Computed values

wurtzite AlN (space group P63mc), interstitial O, charge -1, spin 1/2, about Cs symmetry, nucleus: N with 4 Al at 1.77 to 2.05 Å and 1 O at 2.03 Å, with the most spin by HSE06 (remark: this charge is never the stable one) => ¹⁴N A-tensor eigenvalue of smallest magnitude -9.78 MHz, principal component of A(¹⁴N) with the second-largest magnitude -10.1 MHz, largest-magnitude principal value of the ¹⁴N hyperfine tensor 86.9 MHz, part of the ¹⁴N hyperfine constant a_iso due to core-electron spin polarization -32.7 MHz
initially pristine wurtzite ZnO(10-10) with HCl adsorbed at 4.5 nm⁻², removal of one surface atom as ZnCl2(g), simulation cell with a 1.34 nm² cross-section parallel to the surface by r2SCAN+rVV10 (remark: not checked against measurements; an upper bound) => energy required for removal at the least strongly held site found, any ligands being taken from the surface 3.51 eV
bare Au(111), ordered monolayer of the phosphonic acid C10H6F17O3P (R-PO(OH)2 → RPO3H* + ½ H2, R = 1H,1H,2H,2H-perfluorodecyl), 2.29 molecules per nm², 1 per cell by rev-vdW-DF2 (remark: without the herringbone reconstruction) => total number of gauche linkages in the tails 0 per cell, avg. no. of bonds to substrate 2 per molecule, avg. bond length, adsorbate O to substrate Au 2.28 Å
Br–H bond scission in adsorbed HBr on Mo(110) with a Br precoverage of 6.2 × 10^14 cm⁻², 1.12 nm² of surface per periodic cell by r2SCAN+rVV10//rev-vdW-DF2 (remark: the same calculation in rev-vdW-DF2 missed its lab check on clean surfaces' barriers; the saddle is mainly another motion than the bond's breaking) => forward barrier Ea,fwd, referenced to the adsorbed reactant 0.06 eV, reverse reaction barrier with respect to separately adsorbed products 2.49 eV
amorphous form of InGaZnO4, O atom (bonded to 2 In and 1 Ga at 1.83 to 2.11 Å), quenched structure 1, no defects by LAK on r2SCAN geometries (remark: such values missed their lab check; a learned potential made the glass) => C_Q(¹⁷O) 5.22 MHz
gas-phase reaction Ru2O2F8 → 2 RuOF4 by optB88-vdW//PBE0-D3(BJ) (remark: not checked against measurements) => ΔHd at 298 K (dissociation) 16.0 kJ mol⁻¹
bare C54-TiSi2(001), C atom (in C4H10Ga; bonded to 3 H and C; one of 2 alike) of reacted GaEt3 (split into C4H10Ga (on Si and Ti) and C2H5 (on Si and Ti)), coverage 0.64 per nm² by RPBE ΔSCF on r2SCAN+rVV10 geometries (remark: its lab check passed, but had no case like this; the thin slab distorts; the surface is metastable, as it has a lower form; other products may be lower) => Fermi-referenced C 1s XPS binding energy calibrated to a single measured peak 285.28 eV
cubic RuAl intermetallic (space group Pm-3m), isolated [100] nanowire with a diameter of 1.47 nm, made, 38 atoms/cell, cell formula Al19Ru19 by RPBE on rescaled r2SCAN geometries (remark: functionals differ widely on its moments; another spin state competes) => DOS at EF 1.03 states/(eV atom)
amorphous SiO2 surface bearing 4.1 OH groups per nm², reaction [C2H3O2]* + Mo(C6H6)2 → [C2H3O2]Mo(C6H6)* + C6H6 at a full inhibitor layer of acetic acid (bound by AcOH + OH* → C2H3O2* + H2O; 3.4 per nm²), in-plane cell area 1.45 nm², pressure of the gas 10 Pa by transition-state theory on rev-vdW-DF2//r2SCAN+rVV10 (remark: not checked against measurements; from a constrained structure, not a true saddle; one patch of a glass that a learned potential made; the slab has a lower form; with estimated vibrations) => Ea(from adsorbed state, 250 °C) in the Arrhenius rate law 1.89 eV, log k (base 10, k in s⁻¹) for the surface reaction from the adsorbed state at 250 °C -6.2
wurtzite AlN with Mg on 4.17% of the cation sites and V on 2.08% of the cation sites, stress-free, one quasi-random Al45Mg2VN48 cell, uniform polarization reversal through the layered hexagonal structure by HSE06 on r2SCAN+rVV10 geometries (remark: not checked against measurements) => ferroelectric switching barrier 194.3 meV per formula unit
isolated system of one neutral iron atom and one neutral arsenic atom, lowest-energy state found, with respect to the isolated atoms by scalar-relativistic PBE0 (remark: not checked against measurements) => interaction energy ΔE_int at 0.6 Å 753.7 eV, interaction energy ΔE_int at 0.7 Å 449.0 eV, interaction energy ΔE_int at 0.8 Å 271.6 eV, interaction energy ΔE_int at 0.9 Å 164.8 eV, interaction energy ΔE_int at 1 Å 100.7 eV, interaction energy ΔE_int at 1.1 Å 62.27 eV
gaseous Zr(OMe)4(OH2)⁻, doublet, in loosely held pieces, anion of: aquatetramethoxozirconium by ωB97X-D3(BJ) (remark: the ion is at best metastable) => Hirshfeld charge of the zirconium atom 0.55 e, Hirshfeld spin density on Zr 0.86
Zn/Zr co-substituted wurtzite Al0.75Sc0.25N with cation-site fractions of 4.17% Zn and 4.17% Zr, 0 GPa, Al32Sc12Zr2Zn2N48 quasirandom supercell, single configuration by HSE06 (remark: this method missed its lab check) => theoretical band-gap energy (counting any defect levels) 3.99 eV
the reaction CuH* + H* → Cu* + H2* on Cu(111) by rev-vdW-DF2 (remark: this method puts whole depositions too far uphill) => energy of reaction with all species adsorbed separately 0.14 eV
4H polytype of SiC (P6₃mc) in which nitrogen occupies 1.56% of the silicon sites (7.6×10²⁰ dopants per cm³), charge-neutral periodic doping, quasicubic site bonded to 4 carbon atoms, cell fixed to the undoped r2SCAN lattice, dopant site symmetry m, no spin-orbit interaction by TASK on r2SCAN geometries (remark: not checked against measurements) => theoretical intrinsic band gap of the host material 2.955 eV
polar orthorhombic (Pca21) Hf0.5Zr0.5O2 with Al on 12.5% of the cation sites, Ti on 6.25% of the cation sites and compensating vacancies on 3.12% of the O sites, stress-free, one quasi-random Hf13Zr13Al4Ti2O62 cell by HSE06 (remark: not checked against measurements; the polar phase is strongly distorted; a more distorted form of the stress-free polar phase is lower) => theoretical band-gap energy (counting any defect levels) 4.69 eV
gaseous IrCp(CNMe), name: (cyclopentadienyl)(methyl isocyanide)iridium by binary-encounter-Bethe (BEB) theory on Hartree-Fock orbitals with an ωB97M-V threshold (remark: not checked against measurements; Hartree-Fock's electronic state may differ from DFT's; a ground state's spin is unsure) => ⟨σ_ion v⟩ for Maxwellian electrons at kT_e = 2 eV 1.9e-15 m³/s, ⟨σ_ion v⟩ for Maxwellian electrons at kT_e = 3 eV 9.5e-15 m³/s, ⟨σ_ion v⟩ for Maxwellian electrons at kT_e = 5 eV 4.4e-14 m³/s, ⟨σ_ion v⟩ for Maxwellian electrons at kT_e = 10 eV 1.9e-13 m³/s
amorphous phase of In-Ga-Zn-O with 1:2:1 cation stoichiometry, Ga atom (bonded to 5 O at 1.88 to 2.04 Å) (the lower in coupling of 2 such), quenched structure 4, no defects by r2SCAN with semicore states (remark: such values missed their lab check; a learned potential made the glass) => C_Q(⁷¹Ga) -11.8 MHz
amorphous In-Ga-Zn oxide (In:Ga:Zn = 1:3:2), Ga atom (bonded to 4 O; 3.61 Å from the defect) at an O vacancy (charge +2; the missing O was bonded to 2 In, 1 Ga and 1 Zn; nearest metals In at 2.1 Å, Ga at 2.2 Å, Zn at 2.5 Å, Zn at 3.6 Å and In at 3.6 Å) by r²SCAN (remark: not checked against measurements; a learned potential made the glass; without the cell's charged background, about 0.2 eV higher per unit of positive charge; with the core hole its sign may differ) => initial-state Ga 1s binding energy relative to the average for gallium in the defect-free film 0.23 eV, defect-induced initial-state shift in the Ga 1s binding energy of the same atom 0.05 eV
V_O near the a-Al2O3/a-In3GaZn2O8 interface, 2.2 Å into the amorphous Al2O3 from interface 1, total charge +2, reaction: H in the O vacancy + H on a nearby anion → the vacancy + H2 by HSE06 + transition-state theory with a kT/h prefactor (remark: one path at one site in one model; the reactants have a lower arrangement; not checked against measurements) => lg(kf/s⁻¹), ZPE-corrected, at 125 °C 2.4, lg(kf/s⁻¹), ZPE-corrected, at 400 °C 6.9
bare W(110), reaction [C5H4N]* + Hf(NEtMe)4 → NEtMe* + [C5H4N]Hf(NEtMe)3* (Hf(NEtMe)4 = tetrakis(ethylmethylamido)hafnium) at a full inhibitor layer of pyridine (bound by pyridine → C5H4N* + ½ H2; 4.7 per nm²), less one molecule per cell,, 1.48 nm² cell by rev-vdW-DF2//r2SCAN+rVV10 (remark: not checked against measurements; from a constrained structure, not a true saddle) => transition-state level, with the zero of energy at the separated reactants 1.88 eV, Ea from the adsorbed state 2.81 eV
gaseous Hf(N(CH3)2)3Cp by PBE0-D3(BJ) => Hf-N coordination bond length, from central Hf to ligand N 2.043 Å, shortest bond length from the central Hf to a ligand C atom 2.514 Å, r_max(Hf–C) between the central atom and its ligands 2.555 Å, intrinsic atomic orbital (IAO) charge on the central Hf 1.34 e, q_Bader of the central Hf 2.39 e
the reaction CCHC* → CHC* + C* on Rh(111) precovered with 13.9 O per nm², 1.01 nm² cell by optB88-vdW//rev-vdW-DF2 (remark: the same calculation in rev-vdW-DF2 missed its lab check on clean surfaces' barriers; the saddle has no imaginary mode on a rigid slab; the surface itself rearranges; the layer rearranges into a higher form than its reference, and a lower one may exist; the barrier may be too low, as DFT didn't follow the whole path) => transition-state destabilization relative to the clean surface, both energies referenced to the gas (positive = less stable) 4.18 eV
gaseous NCl, name: nitrogen monochloride by ωB97M-V//ωB97X-D3(BJ) (remark: not checked against measurements; the ion is at best metastable) => EA (adiabatic) 0.68 eV, negative-ion vertical detachment energy 0.86 eV